First-principles data

formula & symmetry & case & method & result \\
\hline
θ-Al2O3 & #12 & defect pair of a fluorine-for-oxygen substitution and a nitrogen-for-oxygen substitution & HSE06 & (2+/+) charge transition level above the VBM 0.76 eV; (2+/+) charge transition level below the CBM 5.81 eV; (+/0) charge transition level above the VBM 1.83 eV; donor ionization energy (+/0) 4.74 eV; (0/2-) charge transition level above the VBM 6.47 eV; (0/2-) charge transition level below the CBM 0.10 eV \\
Zn0.625Cu0.375WO4 & P2/c & random alloy & r2SCAN & alloy mixing energy E_mix 5.9 meV per atom; enthalpic interaction parameter 0.152 eV per shared site; net spin moment ms 0.00 μB/atom; mass density 7.88 g/cc; relative volume deviation from Vegard's law -0.3 % \\